Computed values

| compound | case | functional | remark | reverse barrier [eV] | reaction energy (final less initial state) [eV] |
|---|---|---|---|---|---|
| HfO2/Ge(001) interface with a nearby oxygen vacancy | 0.4 Å into the amorphous HfO2 from interface 1, the upper (001) face of Ge against HfO2, total charge +2, reaction: H in the O vacancy + H on a nearby anion → the vacancy + H2 | HISS | one path at one site in one model; the vacancy has moved by the end; not checked against measurements | 0.84 | 0.90 |